sulfur-vacancy–fluorine complex near the interface of amorphous-HfO2-capped monolayer WS2, 1.5 Å from interface 1 in monolayer WS2 / HSE06+D3(BJ) (remark: one site in one model; not checked against measurements) / binding energy (positive if bound) relative to a free F atom (charge 0 before and after): 4.02 eV / binding energy (positive if bound) relative to a free F atom (charge -1 before and after): 3.75 eV / binding energy (positive if bound) relative to a free F atom (Fermi level at the VBM of monolayer WS2): 5.19 eV / binding energy (positive if bound) relative to a free F atom (Fermi level at mid-gap of monolayer WS2): 4.16 eV